Calculated properties

CsMg3ZnPAs2 (space group Pmm2)
functional: HSE06 hybrid DFT
volume: 25 Å³ per atom

V2MoTe6 (space group C2/m), uniaxially strained by +1.5% along [100]
functional: HSE06+D3(BJ)
volume: 23 Å³ per atom

Ga4AsBi3 (space group R3m)
functional: MS0
density of states within about 0.2 eV of the Fermi level: 0.104 states/eV per atom

Na2CaGe (space group Fm-3m)
functional: HSEsol
volume: 24 Å³ per atom

Ir4Pt5 (space group I4/mmm), using the Co4Pt5 cell parameters
functional: r2SCAN meta-GGA
density of states within about 0.2 eV of the Fermi level: 1.200 states/eV per atom

TiAu4 (space group I4/m)
functional: GGA-PBEsol
volume: 17 Å³ per atom

Ga4Al4P5As3 (space group Pmm2)
functional: GGA-PBEsol
volume: 21 Å³ per atom

Y2CoNi4Si3 (space group P-4m2)
functional: DFT-LDA
density of states within about 0.2 eV of the Fermi level: 0.862 states/eV per atom
spin polarisation near the Fermi level: -21.10 %
largest spin moment on one atom: 1.293 μB

Ni2Si (space group Pnma), biaxially strained by -2.25% in the (100) plane
functional: r2SCAN meta-GGA
density of states within about 0.4 eV of the Fermi level: 0.353 states/eV per atom
energy relative to the unstrained cell: 10.73 meV/atom
mean in-plane stress, positive in tension: -7.015 GPa

HfZrTa4Mo2C6 (space group Pm)
functional: GGA-PBEsol
computed band gap: 0.0 eV

SmCsSe2 (space group R-3m)
functional: GGA-PBEsol
density of states within about 0.2 eV of the Fermi level: 2.291 states/eV per atom
mean Fermi velocity: 0.509 10⁵ m/s
spin polarisation near the Fermi level: 99.99 %
shear modulus (Hill average): 15.54 GPa
Young's modulus (Hill average): 40.25 GPa
elastic constant C11: 50.96 GPa

Rh2Pt4In7Sn (space group Pm), uniaxially strained by +0.8% along [100]
functional: HSE06 hybrid DFT
density of states within about 0.4 eV of the Fermi level: 0.399 states/eV per atom

YLu5Ru4Ni2 (space group I4/mmm), at 3 GPa
functional: r2SCAN meta-GGA
volume: 18 Å³ per atom

HfNi7 (space group P-6m2)
functional: vdW-DF2
density of states within about 0.2 eV of the Fermi level: 1.577 states/eV per atom
spin polarisation near the Fermi level: -38.51 %
largest spin moment on one atom: 0.263 μB

KTaO3 (space group Pm-3m), biaxially strained by +0.5% in the (110) plane
functional: GGA-PBEsol
energy relative to the unstrained cell: 0.692 meV/atom
mean in-plane stress, positive in tension: 1.988 GPa

Nb2Co3Cu (space group R-3m), biaxially strained by -2% in the (10-10) plane
functional: revTPSS
density of states within about 0.2 eV of the Fermi level: 1.273 states/eV per atom